Simulation summary

Q: What does MACE-MPA-0 (machine-learned potential) give for TaV2Mn3 in P4/mmm?
A: The elastic constant C44 is 64.55 GPa, the Poisson's ratio (Hill average) is 0.345, the longitudinal speed of sound in a polycrystal is 6.122 km/s, the transverse speed of sound in a polycrystal is 2.976 km/s and the elastic Debye temperature is 425.2 K.

Q: What does TM give for a neutral Ge antisite on the Au site (4-fold site) in Au3MnLa2Ge4 in P-4m2, tetragonal (30-atom cell)?
A: The density of states within about 0.4 eV of the Fermi level is 0.472 states/eV per atom, the spin polarisation near the Fermi level is -25.63 %, the net spin moment of the cell is 11.21 μB and the largest spin moment on one atom is 3.642 μB.

Q: What does HSE06 give for a neutral N antisite on the P site in InB4N4P in R3m, rhombohedral (40-atom cell, from the pure elements) (remark: doubtful: it includes the strain energy of another functional's geometry)?
A: The formation energy is -1.20 eV.

Task: estimate the r2SCAN result for the (100) Pt5Co surface in Cmmm, orthorhombic (7.7 Å film).
Answer: surface energy 2.15 J/m2